According to G0W0 from r2SCAN, orthorhombic Ta3AgO8 (Ibam) has a ΔE_g (direct minus fundamental, G0W0 from r²SCAN) of 0.00 eV.